At the r2SCAN+rVV10 level, monolayer CuLaP₂S₆ in the CuInP₂S₆ structure (relaxed from polar initial geometry, dipole pointing downward) (remark: not checked against measurements; another form is lower than the polar one) shows a shortest La-S distance (La with 6 neighbors) of 2.88 Å, a longest La-S distance (La with 6 neighbors) of 3.00 Å and a Cu-S distance (Cu with 3 neighbors) of 2.26 Å.